Computed values

Task: estimate the r²SCAN result for Al5 La2 Sc4 (#139).
Answer: maximum zone-center phonon frequency without the nonanalytic correction 289 cm-1, frequency of the lowest-lying optical mode 40 cm-1 and ν(La) for oscillation in unison with its own images 75 cm-1

Q: What does r²SCAN give for TaV3H4 (C2/m)?
A: The maximum zone-center phonon frequency without the nonanalytic correction is 1598 cm-1, the frequency of the lowest-lying optical mode is 156 cm-1 and the ν(H) for oscillation in unison with its own images is 1383 cm-1.

Task: estimate the r2SCAN+rVV10 result for LiCoTi2O6 (R3).
Answer: maximum zone-center phonon frequency without the nonanalytic correction 754 cm-1, ν (strongest IR line) 598 cm-1, fraction of the total IR intensity in the strongest line 30 %, band strength A of the most intense infrared absorption 3792 km/mol per formula unit and volume-normalised total infrared band strength 136.44 km/mol per Å³

Task: estimate the r²SCAN result for O4 Tl2 W1 (#5).
Answer: maximum zone-center phonon frequency without the nonanalytic correction 931 cm-1, position of the strongest Raman peak between 120 and 400 cm⁻¹ 304 cm-1, Raman efficiency of the most intense line between 120 and 400 cm⁻¹ 93.8 10⁻⁹ per cm and steradian, total Raman dS/dΩ (non-LO modes, 120–400 cm⁻¹) 388.2 10⁻⁹ per cm and steradian and peak area of the strongest Raman mode in the 120–400 cm⁻¹ region normalized to the area of the entire spectrum 10 %